DFT results

Calculations on Ag1 P1 Si1 [R3m, no. 160] with DFT-r2SCAN yield a DOS effective mass md* of the conduction band of 0.68 m_e, an effective density of states at the conduction band edge at 300 K of 1.4e+19 cm^-3, an energy distance from the lowest conduction band to the next of 1.55 eV, a mh* of 0.38 m_e, a valence-band density-of-states effective mass of 3.3 m_e and a valence band effective density of states Nv at 300 K of 1.5e+20 cm^-3.
With r2SCAN+U+rVV10, we obtain for cesium cobalt iodide (Cs2CoI4) [Pnma, no. 62] a DOS effective mass md* of the conduction band of 11 m_e, an effective density of states at the conduction band edge at 300 K of 9.3e+20 cm^-3, an energy distance to the next-lowest conduction band with the same spin orientation of 0.00 eV, a mh* of 12 m_e, a valence-band density-of-states effective mass of 8.5 m_e and a valence band effective density of states Nv at 300 K of 6.2e+20 cm^-3.